Computed values

When Sn segregated at the Σ5 (210)[001] symmetric tilt grain boundary in fcc Rh (most open Rh substitutional site, solute coverage 1/0.81 nm⁻²) is calculated with DFT-r2SCAN (remark: this method missed its lab check), the segregation energy from a substitutional site in bulk Rh (negative if bound) is -0.60 eV. When Cu at the coincidence interface of Rh(111) with β-Si3N4(0001) (one solute atom per 1.56 nm², matched at 25:3 surface cells, rotated by 30°, Si3N4 strained by 2% and 2%) is calculated with DFT-PBEsol (remark: not checked against measurements; an idealized interface, with no sites tried inside the Si3N4), the segregation energy from a substitutional site in bulk Rh (negative if bound) (most stable site) is -0.54 eV.